First-principles data

## Rh1 Si1 (P2$_1$3), freestanding [111]-oriented nanowire, 0.75 nm in diameter,, 28 atoms per repeat, as Rh14Si14, 300 K, current along the wire
PBEsol + non-self-consistent spin-orbit coupling on rescaled r2SCAN geometries results
remark: not checked against measurements; partly reconstructed from the ideal cut
G$_{ball}$ (ΔE$_F$ = -0.2 eV): 1.35 G₀
G$_{ball}$ (ΔE$_F$ = -0.1 eV): 0.918 G₀
G$_{ball}$ (ΔE$_F$ = +0.1 eV): 0.870 G₀
G$_{ball}$ (ΔE$_F$ = +0.2 eV): 0.449 G₀